According to PBEsol on HSE06 geometries, the (S$_{\mathrm{C}}$ + C$_{\mathrm{i}}$) complex in 4H-SiC (4H polytype, charge +1, spin 1/2, on the hexagonal site of C, about C1 symmetry, nucleus: C with 1 C at 1.42 Å and 2 Si at 1.73 to 1.97 Å, part of the defect and with the most spin) has an A$_{iso}$(¹³C) of 28.1 MHz, a b(¹³C) (where A∥ = a + 2b) of 41.2 MHz and an integrated spin magnetization in the atom's Voronoi volume of 0.453 electrons. At the DD-PBE0 on HSE06 geometries level, the Ni$_{\mathrm{C}}$ defect in cubic C (space group Fd$\bar{3}$m) (charge +1, spin 1/2, about C2v symmetry, nucleus: C with 4 C at 1.52 to 1.56 Å, 2.47 Å from the atom with the most spin, mean of 4 alike) shows an A$_{iso}$(¹³C) of -9.14 MHz, a b(¹³C) (where A∥ = a + 2b) of 0.75 MHz and an integrated spin magnetization in the atom's Voronoi volume of -0.001 electrons.